Compound & Space group & Theory & Single-crystal elastic constant C44 [GPa] & Poisson's ratio from the Hill-averaged bulk and shear moduli & Polycrystalline longitudinal sound velocity [km/s] & S-wave velocity of the polycrystalline material [km/s] & Elastic-constant Debye temperature T$_{D}$ [K] \\
\hline
HfGeO4 & I41/amd & MACE-MPA-0 (machine-learned potential) & 74.18 & 0.329 & 6.399 & 3.232 & 473.1 \\